Relaxed structures from a DFT study of CCHCCC adsorbed on Al/Ru-terminated RuAl(110)

They can include metastable forms and reference structures, such as a clean host or a free molecule. Learned potentials proposed many of the starting structures, and made any amorphous part.

A slab (Al32C5HRu32), relaxed in rev-vdW-DF2 with the first 32 atoms held:
70
Lattice="10.3674 0 0 -3.4558 9.7744 0 0 0 22.5" pbc="T T F"
Ru 0.864 1.222 6
Al 3.456 1.222 6
Ru 6.048 1.222 6
Al 8.639 1.222 6
Al 0 3.665 6
Ru 2.592 3.665 6
Al 5.184 3.665 6
Ru 7.776 3.665 6
Ru -0.864 6.109 6
Al 1.728 6.109 6
Ru 4.32 6.109 6
Al 6.912 6.109 6
Al -1.728 8.553 6
Ru 0.864 8.553 6
Al 3.456 8.553 6
Ru 6.048 8.553 6
Al 0 0 8.116
Ru 2.592 0 8.116
Al 5.184 0 8.116
Ru 7.776 0 8.116
Ru -0.864 2.444 8.116
Al 1.728 2.444 8.116
Ru 4.32 2.444 8.116
Al 6.912 2.444 8.116
Al -1.728 4.887 8.116
Ru 0.864 4.887 8.116
Al 3.456 4.887 8.116
Ru 6.048 4.887 8.116
Ru -2.592 7.331 8.116
Al 0 7.331 8.116
Ru 2.592 7.331 8.116
Al 5.184 7.331 8.116
Ru 0.859 1.223 10.207
Al 3.438 1.199 10.158
Al 8.636 1.231 10.182
Ru 2.587 3.646 10.198
Al -0.016 3.661 10.231
Al 5.175 3.662 10.238
Ru 7.748 3.671 10.238
Ru -0.867 6.109 10.201
Al 1.717 6.103 10.204
Ru 4.326 6.112 10.242
Al 6.928 6.105 10.206
Ru 0.892 8.545 10.222
Al -1.703 8.564 10.217
Al 3.463 8.558 10.248
Ru 6.068 8.574 10.177
Ru 6.041 1.225 10.251
Al 3.352 4.876 12.235
Al 5.373 7.357 12.193
Al 5.175 0.009 12.335
Ru 2.625 0.085 12.301
Ru 9.453 2.359 12.303
Ru 0.817 4.931 12.301
Ru -2.495 7.303 12.287
Al -3.401 9.735 12.332
Ru 4.27 2.425 12.416
Al 6.904 2.423 12.363
Al 1.654 2.496 12.353
Al 8.632 4.824 12.353
Ru 2.559 7.333 12.425
Al 0.019 7.403 12.353
Ru 4.333 9.757 12.424
Ru 5.997 4.91 12.49
C 4.041 8.242 13.622
C 5.035 3.509 13.734
C 4.786 5.8 13.988
C 4.182 7.019 14.128
C 5.189 4.602 14.628
H 5.624 4.536 15.631

A slab (Al32C5HRu32), relaxed in rev-vdW-DF2 with the first 32 atoms held:
70
Lattice="10.3674 0 0 -3.4558 9.7744 0 0 0 22.5" pbc="T T F"
Ru 0.864 1.222 6
Al 3.456 1.222 6
Ru 6.048 1.222 6
Al 8.639 1.222 6
Al 0 3.665 6
Ru 2.592 3.665 6
Al 5.184 3.665 6
Ru 7.776 3.665 6
Ru -0.864 6.109 6
Al 1.728 6.109 6
Ru 4.32 6.109 6
Al 6.912 6.109 6
Al -1.728 8.553 6
Ru 0.864 8.553 6
Al 3.456 8.553 6
Ru 6.048 8.553 6
Al 0 0 8.116
Ru 2.592 0 8.116
Al 5.184 0 8.116
Ru 7.776 0 8.116
Ru -0.864 2.444 8.116
Al 1.728 2.444 8.116
Ru 4.32 2.444 8.116
Al 6.912 2.444 8.116
Al -1.728 4.887 8.116
Ru 0.864 4.887 8.116
Al 3.456 4.887 8.116
Ru 6.048 4.887 8.116
Ru -2.592 7.331 8.116
Al 0 7.331 8.116
Ru 2.592 7.331 8.116
Al 5.184 7.331 8.116
Ru 0.862 1.223 10.224
Al 3.466 1.23 10.224
Ru 6.057 1.223 10.203
Al 8.65 1.214 10.191
Al 5.15 3.642 10.156
Ru 7.741 3.647 10.198
Al -0.004 3.651 10.236
Ru 2.571 3.673 10.211
Ru -0.863 6.113 10.237
Al 1.743 6.122 10.207
Ru 4.334 6.111 10.226
Al 6.909 6.129 10.223
Al -1.725 8.563 10.22
Ru 0.87 8.568 10.194
Al 3.464 8.564 10.222
Ru 6.062 8.541 10.251
Al 8.496 4.849 12.158
Ru 7.824 0.078 12.305
Al 1.805 2.4 12.304
Ru 4.369 2.522 12.304
Al 3.369 4.924 12.318
Al 0.033 7.334 12.327
Ru 2.565 7.386 12.302
Ru -0.813 9.761 12.308
Al 0.049 0.02 12.359
Al 5.216 0.057 12.35
Al 6.922 2.458 12.37
Ru 0.841 4.871 12.392
Ru 5.952 4.905 12.382
Al 5.106 7.41 12.354
Ru -0.843 2.467 12.46
Ru -2.569 7.338 12.506
C -0.493 3.937 13.676
C 6.522 6.12 13.702
C -0.599 5.298 13.897
C -1.567 6.27 13.992
C 7.536 6.58 14.583
H 7.385 7.116 15.523

A slab (Al32C5HRu32), relaxed in rev-vdW-DF2 with the first 32 atoms held:
70
Lattice="10.3674 0 0 -3.4558 9.7744 0 0 0 22.5" pbc="T T F"
Ru 0.864 1.222 6
Al 3.456 1.222 6
Ru 6.048 1.222 6
Al 8.639 1.222 6
Al 0 3.665 6
Ru 2.592 3.665 6
Al 5.184 3.665 6
Ru 7.776 3.665 6
Ru -0.864 6.109 6
Al 1.728 6.109 6
Ru 4.32 6.109 6
Al 6.912 6.109 6
Al -1.728 8.553 6
Ru 0.864 8.553 6
Al 3.456 8.553 6
Ru 6.048 8.553 6
Al 0 0 8.116
Ru 2.592 0 8.116
Al 5.184 0 8.116
Ru 7.776 0 8.116
Ru -0.864 2.444 8.116
Al 1.728 2.444 8.116
Ru 4.32 2.444 8.116
Al 6.912 2.444 8.116
Al -1.728 4.887 8.116
Ru 0.864 4.887 8.116
Al 3.456 4.887 8.116
Ru 6.048 4.887 8.116
Ru -2.592 7.331 8.116
Al 0 7.331 8.116
Ru 2.592 7.331 8.116
Al 5.184 7.331 8.116
Ru 0.866 1.223 10.201
Al 3.438 1.227 10.206
Ru 6.041 1.22 10.241
Al 8.649 1.228 10.204
Al 0.015 3.671 10.232
Ru 2.619 3.661 10.237
Al 5.191 3.669 10.238
Ru 7.779 3.685 10.198
Ru -0.86 6.109 10.207
Al 1.729 6.101 10.182
Ru 4.325 6.107 10.25
Al 6.928 6.133 10.156
Al -1.754 8.543 10.218
Ru 0.842 8.533 10.177
Al 3.447 8.548 10.248
Ru 6.018 8.561 10.222
Al 7.014 2.456 12.234
Al 1.538 9.751 12.193
Ru 2.494 0.03 12.287
Ru -0.818 2.399 12.301
Ru 0.915 4.975 12.304
Ru 7.739 7.244 12.3
Al 5.187 7.324 12.335
Al -0.058 7.372 12.332
Ru 7.805 -0.001 12.426
Al 1.734 2.51 12.353
Al -1.652 4.833 12.353
Al 3.464 4.91 12.361
Ru 6.099 4.91 12.417
Ru 2.576 7.35 12.425
Al 6.892 9.701 12.354
Ru 4.368 2.423 12.491
C 2.866 8.866 13.623
C 5.337 3.823 13.732
C 5.578 1.534 13.99
C 6.184 0.316 14.128
C 5.18 2.734 14.629
H 4.751 2.806 15.635

A slab (Al32C5HRu32), relaxed in rev-vdW-DF2 with the first 32 atoms held:
70
Lattice="10.3674 0 0 -3.4558 9.7744 0 0 0 22.5" pbc="T T F"
Ru 0.864 1.222 6
Al 3.456 1.222 6
Ru 6.048 1.222 6
Al 8.639 1.222 6
Al 0 3.665 6
Ru 2.592 3.665 6
Al 5.184 3.665 6
Ru 7.776 3.665 6
Ru -0.864 6.109 6
Al 1.728 6.109 6
Ru 4.32 6.109 6
Al 6.912 6.109 6
Al -1.728 8.553 6
Ru 0.864 8.553 6
Al 3.456 8.553 6
Ru 6.048 8.553 6
Al 0 0 8.116
Ru 2.592 0 8.116
Al 5.184 0 8.116
Ru 7.776 0 8.116
Ru -0.864 2.444 8.116
Al 1.728 2.444 8.116
Ru 4.32 2.444 8.116
Al 6.912 2.444 8.116
Al -1.728 4.887 8.116
Ru 0.864 4.887 8.116
Al 3.456 4.887 8.116
Ru 6.048 4.887 8.116
Ru -2.592 7.331 8.116
Al 0 7.331 8.116
Ru 2.592 7.331 8.116
Al 5.184 7.331 8.116
Ru 0.866 1.224 10.208
Al 3.458 1.204 10.225
Ru 6.055 1.219 10.2
Al 8.647 1.241 10.224
Al 5.181 3.643 10.169
Al 0.002 3.658 10.189
Ru 2.578 3.656 10.2
Ru 7.778 3.687 10.222
Ru -0.872 6.103 10.247
Al 1.718 6.106 10.246
Ru 4.313 6.104 10.221
Al 6.913 6.12 10.238
Ru 0.874 8.533 10.226
Al -1.721 8.566 10.189
Al 3.451 8.564 10.197
Ru 6.057 8.561 10.205
Al 3.531 4.769 12.235
Al 5.098 7.407 12.227
Ru 7.742 0.031 12.286
Al 10.326 0.037 12.343
Al 1.802 2.41 12.349
Ru 4.407 2.432 12.287
Ru -0.784 2.506 12.308
Al -0.066 7.338 12.339
Ru -0.917 9.729 12.31
Al 5.128 0.001 12.363
Al 7.002 2.443 12.356
Al -1.667 4.889 12.355
Ru 6.078 4.867 12.368
Ru 2.555 7.374 12.403
Ru 0.935 4.886 12.464
Ru 7.695 7.328 12.454
C 6.463 6.33 13.625
C 2.159 5.794 13.654
C 3.278 6.292 14.261
C 4.423 6.331 14.864
C 5.782 6.426 14.898
H 6.338 6.674 15.808
